According to scalar-relativistic MP2, an isolated neutral Be–Te atom pair (state: lowest found, energy reference: free atoms) (remark: not checked against measurements) has a V(r = 1.5 Å) of 3.544 eV, a V(r = 1.6 Å) of 1.039 eV, a V(r = 1.8 Å) of -1.620 eV and a V(r = 2 Å) of -2.421 eV.
According to scalar-relativistic Hartree-Fock, an isolated neutral Ti–La atom pair (state: lowest found, energy reference: free atoms) (remark: not checked against measurements) has a V(r = 1.3 Å) of 52.91 eV, a V(r = 1.4 Å) of 36.14 eV, a V(r = 1.5 Å) of 24.96 eV, a V(r = 1.6 Å) of 17.41 eV, a V(r = 1.8 Å) of 8.775 eV and a V(r = 2 Å) of 4.609 eV.
According to scalar-relativistic PBE0, an isolated neutral Nb–Sb atom pair (state: lowest found, energy reference: free atoms) (remark: not checked against measurements) has a V(r = 1.4 Å) of 49.92 eV, a V(r = 1.5 Å) of 32.87 eV, a V(r = 1.6 Å) of 21.18 eV, a V(r = 1.8 Å) of 7.937 eV, a V(r = 2 Å) of 1.412 eV and a V(r = 2.2 Å) of -1.399 eV.
At the scalar-relativistic MP2 level, an isolated neutral Co–Cu atom pair (state: lowest found, energy reference: free atoms) (remark: not checked against measurements) shows a V(r = 1.6 Å) of 3.274 eV, a V(r = 1.8 Å) of -0.094 eV and a V(r = 2 Å) of -1.424 eV.
According to scalar-relativistic MP2, an isolated neutral F–S atom pair (state: lowest found, energy reference: free atoms) (remark: not checked against measurements) has a V(r = 0.8 Å) of 71.40 eV, a V(r = 0.9 Å) of 37.46 eV, a V(r = 1 Å) of 18.52 eV, a V(r = 1.1 Å) of 7.902 eV, a V(r = 1.2 Å) of 1.989 eV and a V(r = 1.3 Å) of -1.225 eV.
According to scalar-relativistic PBE0, an isolated pair of neutral Li and Zr atoms (lowest electronic state found, relative to the separate atoms) (remark: not checked against measurements) has a V(r = 0.8 Å) of 70.21 eV, a V(r = 0.9 Å) of 45.91 eV, a V(r = 1 Å) of 29.99 eV, a V(r = 1.1 Å) of 19.53 eV, a V(r = 1.2 Å) of 12.75 eV and a V(r = 1.3 Å) of 8.410 eV.
At the scalar-relativistic MP2 level, an isolated neutral Ge–Au atom pair (state: lowest found, energy reference: free atoms) (remark: not checked against measurements) shows a V(r = 0.9 Å) of 327.5 eV, a V(r = 1 Å) of 205.2 eV, a V(r = 1.1 Å) of 127.7 eV, a V(r = 1.2 Å) of 79.09 eV, a V(r = 1.3 Å) of 48.41 eV and a V(r = 1.4 Å) of 29.09 eV.
According to scalar-relativistic ωB97M-V, an isolated pair of neutral Ru and Os atoms (lowest electronic state found, relative to the separate atoms) (remark: not checked against measurements; lacks spin-orbit coupling, which matters here) has a V(r = 1.8 Å) of -0.521 eV and a V(r = 2 Å) of -1.671 eV.
According to scalar-relativistic CCSD(T), an isolated neutral K–Zn atom pair (state: lowest found, energy reference: free atoms) (remark: not checked against measurements) has a V(r = 3 Å) of 0.199 eV and a V(r = 3.25 Å) of 0.061 eV.
According to scalar-relativistic MP2, an isolated neutral Al–Zr atom pair (state: lowest found, energy reference: free atoms) (remark: not checked against measurements; less sure, as one determinant describes the pair poorly) has a V(r = 1.5 Å) of 13.37 eV, a V(r = 1.6 Å) of 8.708 eV and a V(r = 1.8 Å) of 3.410 eV.
At the scalar-relativistic ωB97M-V level, an isolated neutral Sr–I atom pair (state: lowest found, energy reference: free atoms) (remark: not checked against measurements) shows a V(r = 0.35 Å) of 7993.7 eV, a V(r = 0.4 Å) of 5494.5 eV, a V(r = 0.45 Å) of 3916.0 eV, a V(r = 0.5 Å) of 2898.9 eV, a V(r = 0.6 Å) of 1692.2 eV and a V(r = 0.7 Å) of 1012.3 eV.
According to scalar-relativistic LDA, an isolated neutral Sn–Hf atom pair (state: lowest found, energy reference: free atoms) (remark: not checked against measurements) has a V(r = 0.4 Å) of 7972.0 eV, a V(r = 0.45 Å) of 5483.8 eV, a V(r = 0.5 Å) of 3879.0 eV, a V(r = 0.6 Å) of 2096.1 eV, a V(r = 0.7 Å) of 1196.7 eV and a V(r = 0.8 Å) of 701.2 eV.
According to scalar-relativistic LDA, an isolated neutral Ga–Pt atom pair (state: lowest found, energy reference: free atoms) (remark: not checked against measurements; lacks spin-orbit coupling, which matters here) has a V(r = 1.6 Å) of 5.484 eV, a V(r = 1.8 Å) of -1.771 eV and a V(r = 2 Å) of -4.307 eV.
At the scalar-relativistic LDA level, an isolated neutral Rb–Xe atom pair (state: lowest found, energy reference: free atoms) (remark: not checked against measurements) shows a V(r = 1.3 Å) of 92.84 eV, a V(r = 1.4 Å) of 67.43 eV, a V(r = 1.5 Å) of 49.68 eV, a V(r = 1.6 Å) of 36.64 eV, a V(r = 1.8 Å) of 20.07 eV and a V(r = 2 Å) of 10.91 eV.
According to scalar-relativistic CCSD(T), an isolated pair of neutral V and Br atoms (lowest electronic state found, relative to the separate atoms) (remark: not checked against measurements; less sure, as one determinant describes the pair poorly) has a V(r = 1.6 Å) of 6.391 eV and a V(r = 2 Å) of -2.337 eV.
According to scalar-relativistic LDA, an isolated neutral Mn–Sn atom pair (state: lowest found, energy reference: free atoms) (remark: not checked against measurements) has a V(r = 2.2 Å) of -2.279 eV and a V(r = 2.4 Å) of -2.643 eV.